Computed values

With r2SCAN, we obtain for Sc3Si5 (P-62m) a net magnetic moment μ of 0.00 μ_B/atom.

Calculations on magnesium germanium diarsenide (Pna2_1) (temperature: 300) with HSE06 yield a c-axis lattice thermal conductivity at 300 K from the Boltzmann transport equation with HSE06 of 12.05 W/(m·K) and a κL enhancement of the isotopically pure crystal over natural abundance at 300 K in HSE06 of 1.9 %.

With r2SCAN, we obtain for the (151) surface of Ta5W2Mo2B2 (Cmmm) a surface energy per unit area of 3.41 J/m2.

Calculations on CuAsTeSe (Pnma) with HSEsol yield a calculated Eg (direct) of 1.06 eV, a calculated density of 6.01 g/cm3 and a signed distance to the hull of all other phases (positive above) of 32 meV atom⁻¹.

With r2SCAN, we obtain for inverse spinel nickel cobalt oxide (Imma) a shear modulus of 71 GPa and a Young's modulus E of 193 GPa.

With r2SCAN, we obtain for ZrTi5N6 (C2/m) a compression modulus of 284 GPa.

Calculations on YCo2B2 (I4/mmm) with r2SCAN yield a formation energy from the elements of -0.53 eV/atom.

With PBEsol, we obtain for the CaMnAlF7(001) surface (P2/m) a surface energy per unit area of 0.46 J/m2.

With r2SCAN+rVV10, we obtain for Rb4Cd7In3Sb13 (R3m) (temperature: 300) a r2SCAN Boltzmann-transport lattice thermal conductivity κl along the best-conducting direction at 300 K of 0.86 W/(m·K), an average LTC at 300 K excluding isotope scattering, from r2SCAN Boltzmann transport calculations of 0.83 W/(m·K), a four-phonon scattering fraction for heat-carrying modes at 300 K from the Boltzmann transport equation with r2SCAN of 22.3 %, a cutoff MFP giving half of the total lattice thermal conductivity at 300 K by the BTE with the r2SCAN meta-GGA of 41.5 nm, a κL along a at 300 K (BTE, r2SCAN) of 0.82 W/(m·K) and a κ_lat,b (300 K, BTE, r2SCAN) of 0.82 W/(m·K).

Calculations on the Ca2Ta2O6F(331) surface (Fd-3m) with PBEsol yield a surface energy per unit area of 0.74 J/m2.

With r2SCAN with spin-orbit coupling, we obtain for Ca6CuSn2N (Fm-3m) (temperature: 600, doping: 19) a conductivity effective mass m*c for 10¹⁹ cm⁻³ n-type doping at 600 K of 0.47 m0, a power factor S²σ at optimal electron doping at 600 K for a relaxation time of 10 fs of 24.8 μW/(cm K²), a maximum n-type power factor along the best axis at 600 K (τ = 10 fs) of 24.8 μW/(cm K²), a hole conductivity effective mass at 600 K and a carrier concentration of 10¹⁹ cm⁻³ of 0.83 m0, a p-type power factor maximised over carrier concentration at 600 K for a 10 fs scattering time of 86.8 μW/(cm K²) and a maximum p-type power factor along the best axis at 600 K (τ = 10 fs) of 86.8 μW/(cm K²).

With r2SCAN, we obtain for LiPd2Be15 (P3m1) an electrical resistivity of a square nanowire 8 nm wide at 300 K (r2SCAN, with any SOC correction) of 46.0 μΩ cm, a τ_Drude (300 K, r2SCAN, SOC-corrected where applicable) of 16.7 fs, a phonon-limited resistivity at 77 K from the Ziman formula (r2SCAN, including any spin-orbit correction) of 1.09 μΩ cm, an unscreened free-carrier plasma energy (r2SCAN meta-GGA, any SOC correction included) of 3.26 eV, a temperature coefficient of the phonon-limited resistivity at 300 K of 0.511 % per K and a resistivity anisotropy ρ_max/ρ_min (r2SCAN, with any spin-orbit correction) of 2.27.

With r2SCAN+rVV10, we obtain for Ca2PtInGaAs3 (P-3m1) a net magnetic moment μ of 0.00 μ_B/atom.

Calculations on K2LiVO4 (C2/m) with r2SCAN yield a shear modulus of 15 GPa and a Young's modulus E of 41 GPa.

With r2SCAN, we obtain for NiMn3N4 (Pm-3m) a largest atomic magnetic moment of 3.23 μ_B, a net magnetization of 0.35 T and an abs((N_↑ − N_↓)/(N_↑ + N_↓)) at EF of 1 %.

With r2SCAN+rVV10, we obtain for the (0001) surface of SnGe7Te8 (R3m) a surface energy per unit area of 0.39 J/m2.